Simulation summary

* fluorine interstitial (F_i) in a-InGaZnO4 quenched at a rate of 270 K/ps, fluoride-type F with three In nearest neighbors (2.15, 2.16, 2.55 Å), defect in the -1 state: r²SCAN (remark: a learned potential made the glass) highest harmonic wavenumber of the defect's atoms, with the host held 432 cm-1, Bader charge of that F -0.80 e
* alpha-quartz SiO2 [P3221], F on O's site next to F on O's site, charge -1, spin 1/2, about C1 symmetry, nucleus: Si with 3 O at 1.65 to 1.68 Å and 1 Si at 2.35 Å, 2.35 Å from the atom with the most spin: DD-PBE0 on HSE06 geometries (remark: this charge is never the stable one; the isotropic part lacks core polarization) isotropic ²⁹Si hyperfine coupling a -535 MHz, axial ²⁹Si hyperfine coupling b (A∥ = a + 2b) -25.4 MHz